{"compound": "Re at the Σ5 (210)[001] symmetric tilt grain boundary in bcc W", "system": "one solute atom per 0.90 nm²", "method": "r²SCAN", "remark": "not checked against measurements", "free-surface segregation energy, ΔE_seg^FS, relative to substitutional solute in bulk W, for the lowest-energy site on either fracture surface (negative = segregation favored) [eV]": -0.49}